Calculations on Cd6SeS2Te3 in P31m, no. 157 with DFT-r2SCAN yield an electron effective mass m* of 0.11 m_0.

With DFT-r2SCAN, we obtain for BaSrTi2O6 in Cm, no. 8 (strained +4.5% in shear between [100] and [010]) an electron effective mass m* of 0.68 m_0.